Calculated properties

Q: What does r2SCAN meta-GGA give for hexagonal Ga$_3$La$_2$Ge (P$\bar{6}$m2, hexagonal)?
A: The energy of formation is -0.84 eV per atom.

Task: estimate the vdW-DF-cx result for triclinic Tl$_2$Sb$_2$SeS$_3$ (P$\bar{1}$, triclinic).
Answer: energy of formation -0.33 eV per atom

Q: What does r2SCAN meta-GGA give for triclinic Ge$_3$MoO$_9$ (P1, triclinic)?
A: The energy of formation is -1.76 eV per atom.

Task: estimate the r2SCAN meta-GGA result for MnCoIrSi (F-43m).
Answer: energy of formation -0.29 eV per atom